| compound | symmetry | method | ⟨d⟩ from the Sm site to its 5 NNs [angstrom] |
|---|---|---|---|
| monoclinic NiO6Sm2Zn | C2/m | DFT-PBEsol | 2.370 |